Calculated properties

* GaSb (gallium(III) antimonide) (space group Pa-3, no. 205): MS-PBEl (remark: doubtful: it includes the strain energy of another functional's geometry) enthalpy of formation 0.0 eV per atom [experiment: GaSb (F-43m): formation enthalpy -41.8 kJ/mol (298 K)]
* Cs3KRb2Au3Br3 (space group Cm, no. 8): DFT-LDA (remark: doubtful: it includes the strain energy of another functional's geometry) enthalpy of formation -1.0 eV per atom
* YLu3Zr2P6 (space group Amm2, no. 38): GGA-PBEsol (remark: doubtful: it relaxed to a cell whose proportions differ from the given one's by over 8%) enthalpy of formation -1.6 eV per atom
* Ba2Mn2Ni2Sb3As (space group C2, no. 5): SevenNet-l3i5 (machine-learned potential) enthalpy of formation -0.5 eV per atom
* Hf3W2 (space group R-3m): vdW-DF3-opt2 enthalpy of formation 0.0 eV per atom
* Ta2W3Ni (space group R-3m, no. 166): rSCAN (remark: doubtful: it includes the strain energy of another functional's geometry) enthalpy of formation 0.1 eV per atom
* ordered Cd0.75Hg0.25Se (space group R3m, no. 160): r²SCAN enthalpy of formation -0.6 eV per atom
* Zr3Te5Se (space group R3, no. 146): rVV10 enthalpy of formation -0.9 eV per atom
* Ti4CN3 (space group Pmmm, no. 47): r²SCAN enthalpy of formation -1.8 eV per atom
* La2InGe (space group Fm-3m, no. 225): SevenNet-0 (machine-learned potential) enthalpy of formation -0.6 eV per atom
* Sn4S3Se3Te2 (space group P3m1, no. 156): r2SCAN+rVV10 enthalpy of formation -0.4 eV per atom
* InGeAsS (space group P3m1, no. 156): rev-vdW-DF2 enthalpy of formation -0.3 eV per atom
* Ti4Pt4In2BiSb (space group I-4): r2SCAN+SOC enthalpy of formation -0.8 eV per atom
* PtZnF4 (space group I-4, no. 82): GGA-PBEsol enthalpy of formation -1.5 eV per atom
* AgCd2InO4 (space group I-42m, no. 121): HSE enthalpy of formation -1.0 eV per atom
* ZrSn2C3 (space group Imm2, no. 44): PET-OMat-S (machine-learned potential) enthalpy of formation 0.5 eV per atom
* MgZn3S3Se (space group P3m1, no. 156): GGA-PBEsol enthalpy of formation -0.9 eV per atom
* Cu2SiSe3 (space group Imm2, no. 44): mBEEF enthalpy of formation -0.3 eV per atom
* CoGe2I6 (space group C2/m, no. 12): r²SCAN (remark: doubtful: it includes the strain energy of another functional's geometry) enthalpy of formation -0.4 eV per atom
* Cs2SnCl4I2 (space group I4/mmm): DFT-LDA enthalpy of formation -1.6 eV per atom
* KLi2VSe4 (space group I-42m, no. 121): r²SCAN enthalpy of formation -1.1 eV per atom
* Sr2MgLi (space group P4mm, no. 99): PET-OMAD-S (machine-learned potential) enthalpy of formation 0.0 eV per atom
* Mo2CuGa (space group Pmmm, no. 47): optPBE-vdW enthalpy of formation 0.1 eV per atom
* AgB (space group P-3m1, no. 164): HSE (remark: doubtful: it includes the strain energy of another functional's geometry) enthalpy of formation 0.5 eV per atom